{"formula": "Ba3FeBi2O9", "sg": "P-3m1, trigonal", "case": "neutral native O interstitial, periodic cell with 30 atoms", "xc": "HSE12s", "net spin magnetization integrated over the cell [Bohr magnetons]": 8.889, "highest spin moment of any atom [Bohr magnetons]": 4.245}